Calculated properties

diamond-cubic Ge (Fd-3m), Ga on Ge's site next to Si on Ge's site, at the measured lattice, charge -1, atom: Ge with 1 Ga at 2.43 Å and 3 Ge at 2.44 to 2.45 Å, 2.4 Å from the defect by PBEsol ΔSCF on r2SCAN geometries (remark: such values missed their lab check; one k-point can split like atoms by about 0.3 eV) => Ge 2p binding energy shift with respect to the pristine bulk -0.47 eV
Si0.75Ge0.25 biaxially strained to match the underlying Si(001) substrate, Ge atom (bonded to 4 Si at 2.39 to 2.40 Å; 3.8 Å from the defect's centre; 6.2 Å into the Si0.75Ge0.25 from the other interface) at a Ge vacancy (charge 0; 7.6 Å into the Si0.75Ge0.25 from the interface) in a stack by PBEsol ΔSCF on HSE06 geometries (remark: atoms' shifts narrowly missed their lab check; one small model of the interface) => Ge 2p core-level shift relative to the same atom in the defect-free structure -0.12 eV, Ge 2p ΔBE, initial-state part (with defect minus without, same atom) -0.06 eV, final-state term of ΔEB(Ge 2p) relative to the same atom in the defect-free model -0.06 eV
SiO2/relaxed Si0.25Ge0.75(001), Ge atom (bonded to 1 F at 1.76 Å, 2 Si at 2.37 to 2.44 Å and 1 Ge at 2.47 Å; bonded to the added F; 1.5 Å into the Si0.25Ge0.75 from the interface) at a Ge dangling bond (backed by two Si and one Ge) with added F (charge 0; 0.6 Å into the Si0.25Ge0.75 from the interface) in a stack by r2SCAN ΔSCF on HSE06 geometries (remark: atoms' shifts narrowly missed their lab check; one small model of the interface; the alloy is an ordered stand-in) => Ge 2p binding energy minus its average over interior sites of the Si0.25Ge0.75 without the defect 0.47 eV
Si0.5Ge0.5 biaxially strained to match the underlying Si(001) substrate, Ge atom (bonded to 3 Si at 2.40 to 2.66 Å and 1 Ge at 2.44 Å; 3.5 Å from the defect's centre; 0.9 Å into the Si0.5Ge0.5 from the interface) at a Ge vacancy (charge -2; 3.5 Å into the Si0.5Ge0.5 from the interface) in a stack by r2SCAN ΔSCF on HSE06 geometries (remark: atoms' shifts narrowly missed their lab check; one small model of the interface) => Ge 2p core-level shift relative to the same atom in the defect-free structure -0.86 eV
HfO2/Ge(001) interface, Ge atom (bonded to 1 F at 1.78 Å and 3 Ge at 2.45 to 2.46 Å; bonded to the added F; 0.7 Å into the Ge from the interface) at a Ge dangling bond (backed by three Ge) with added F (charge 0; 0.1 Å into the amorphous HfO2 from the interface) in a stack by r2SCAN ΔSCF on HSE06 geometries (remark: atoms' shifts narrowly missed their lab check; one small model of the interface; includes a wider rearrangement of the stack; atoms move off their sites) => Ge 2p XPS chemical shift from the mean binding energy inside the defect-free germanium 0.00 eV
α-aluminium oxide (R-3c), Zr_{Al}–Ge_{Al}, charge 0, atom: Ge with 3 O at 1.87 Å, part of the defect by PBEsol ΔSCF on r2SCAN geometries (remark: such values missed their lab check) => Ge 2p core-level binding energy shift relative to substitutional Ge on the Al site in charge state +1 -2.10 eV
cubic yttrium(III) oxide, Ge_{Y}–Ge_{Y}, charge -2, on the Y site with 6 O at 2.25 to 2.33 Å and the Y site with 6 O at 2.28 Å, atom: Ge with 3 O at 1.91 to 2.03 Å, part of the defect by HSE06 ΔSCF on r2SCAN geometries (remark: such values missed their lab check) => Ge 2p core-level binding energy shift relative to substitutional Ge on the Y site in charge state +1 -2.20 eV